At the r2SCAN on r2SCAN+rVV10 geometries level, an O atom (bonded to 3 Mo of the surface) of reacted SOCl2 (split into S (on Mo), O (on Mo) and 2 × Cl (on Mo)) on clean Mo(110) (areal coverage of 0.89 per square nanometer) (remark: other products may be lower) shows a Bader atomic charge q(O) in the electronic ground state of -1.10 e, a Bader charge of O with the core hole (hole charge included) of -0.76 e and an adsorbate's uptake of Bader electrons in response to core ionisation (overstates the charge transfer) of 0.68.

At the r2SCAN+rVV10 level, H₂S on an amorphous Ta₂O₅ film surface with [OH] = 4.7 nm⁻² (0.79 intact molecules per nm²) (remark: one small patch, and a learned potential made the glass; the surface is metastable, as it has a lower form) shows a closest bonding distance of adsorbate S to surface Ta of 2.95 Å and a largest change in S-H bond length on adsorption of 0.009 Å.

At the r2SCAN+rVV10 level, the reaction [C5H7O2]* + WF6 → F* + [C5H7O2]WF5 at a full inhibitor layer of acetylacetone (enol) (bound by Hacac + NH2* → C5H7O2* + NH3; 3.4 per nm²), less one molecule per cell, on amorphous Si₃N₄ with 4.3 NH₂ and 4.3 NH per 100 Å² of surface (1.16 nm² of surface per supercell) (remark: not checked against measurements; its edge-sharing tetrahedra may be unusually reactive; one patch of a glass that a learned potential made; the slab has a lower form) shows a final-state energy with products adsorbed, relative to reactants at infinite separation of -0.12 eV and a net reaction energy with reactants and products at infinite separation of -0.23 eV.

According to PBE0-D3(BJ)/SMD//B3LYP-D4, the reaction of H₃PO₄ with Si(OH)(OSiH₃)₃ in aqueous solution to form H₂O and Si(OSiH₃)₃(OP(O)(OH)₂) (in pure water, 1 M undissociated molecules, continuum solvation only) (remark: checked against only a few measurements) has a change in Gibbs energy on reaction at 25 °C of 6.6 kJ mol⁻¹.